{"compound": "Mo", "space_group": "Im-3m", "system": "Ni on Mo's site", "method": "DFT (r2SCAN)", "remark": "the same calculation in PBEsol missed its lab check", "triply degenerate eigenvalue of the elastic dipole tensor (> 0 for dilatation of the crystal) [eV]": -7.3}
{"compound": "cubic diamond (C)", "system": "substitutional S dopant, in its lowest form at each charge", "method": "DD-r²SCAN", "diagonal component of the isotropic elastic dipole tensor, P11 = P22 = P33 (charge state +2, EF at VBM, positive for lattice expansion) [eV]": 22.3}
{"compound": "Au", "space_group": "Fm-3m", "system": "Pd on Au's site", "method": "DFT-PBEsol", "remark": "this method missed its lab check", "triply degenerate eigenvalue of the elastic dipole tensor (> 0 for dilatation of the crystal) [eV]": -3.0}
{"compound": "zincblende InP", "space_group": "F-43m", "system": "Al interstitial, in the lowest form on its migration path", "method": "hybrid DFT (HSE06)", "remark": "the same calculation in r2SCAN missed its lab check", "diagonal component of the isotropic elastic dipole tensor, P11 = P22 = P33 (charge state +3, EF at VBM, positive for lattice expansion) [eV]": 10.4}
{"compound": "B2 RuAl", "space_group": "Pm-3m", "system": "In at the Al position", "method": "DFT (r2SCAN)", "remark": "not checked against measurements", "triply degenerate eigenvalue of the elastic dipole tensor (> 0 for dilatation of the crystal) [eV]": 9.4}
{"compound": "Nb", "space_group": "Im-3m", "system": "Ag on Nb's site", "method": "DFT (r2SCAN)", "remark": "the same calculation in PBEsol missed its lab check", "triply degenerate eigenvalue of the elastic dipole tensor (> 0 for dilatation of the crystal) [eV]": -1.2}
{"compound": "BN", "space_group": "F-43m", "system": "Si on B's site, in its lowest form at each charge", "method": "hybrid DFT (HSE06)", "remark": "not checked against measurements", "diagonal component of the isotropic elastic dipole tensor, P11 = P22 = P33 (charge state +1, EF at VBM, positive for lattice expansion) [eV]": 17.1}
{"compound": "osbornite (TiN)", "system": "Hf at the Ti position", "method": "RPBE", "remark": "not checked against measurements", "triply degenerate eigenvalue of the elastic dipole tensor (> 0 for dilatation of the crystal) [eV]": 8.7}
{"compound": "MgO", "space_group": "Fm-3m", "system": "Pb at the Mg position, in its lowest form at each charge", "method": "DD-r²SCAN", "remark": "the supercell may bias an open shell's anisotropy; not checked against measurements", "diagonal component of the isotropic elastic dipole tensor, P11 = P22 = P33 (charge state +1, EF at VBM, positive for lattice expansion) [eV]": 17.2}
{"compound": "CaF2-type CoSi2", "system": "Fe at the Co position", "method": "RPBE", "remark": "not checked against measurements", "triply degenerate eigenvalue of the elastic dipole tensor (> 0 for dilatation of the crystal) [eV]": 0.7}
{"compound": "NiSi2", "space_group": "Fm-3m", "system": "Cr at the Ni position", "method": "DFT-PBEsol", "remark": "not checked against measurements", "triply degenerate eigenvalue of the elastic dipole tensor (> 0 for dilatation of the crystal) [eV]": -2.7}
{"compound": "cubic GaAs", "system": "Li interstitial, in its lowest form at each charge", "method": "hybrid DFT (HSE06)", "diagonal component of the isotropic elastic dipole tensor, P11 = P22 = P33 (charge state +1, EF at VBM, positive for lattice expansion) [eV]": 4.1}
{"compound": "B1 ZrN", "system": "Cl at the N position", "method": "DFT-PBEsol", "remark": "not checked against measurements", "triply degenerate eigenvalue of the elastic dipole tensor (> 0 for dilatation of the crystal) [eV]": 18.0}
{"compound": "Co", "space_group": "Fm-3m", "system": "vacancy of Co", "method": "RPBE", "remark": "this method missed its lab check", "triply degenerate eigenvalue of the elastic dipole tensor (> 0 for dilatation of the crystal) [eV]": -4.0}
{"compound": "rocksalt TaC", "system": "Sb at the Ta position", "method": "RPBE", "remark": "not checked against measurements", "triply degenerate eigenvalue of the elastic dipole tensor (> 0 for dilatation of the crystal) [eV]": 11.1}
{"compound": "cubic TiC", "system": "Ag at the Ti position", "method": "DFT (r2SCAN)", "remark": "not checked against measurements", "triply degenerate eigenvalue of the elastic dipole tensor (> 0 for dilatation of the crystal) [eV]": 5.4}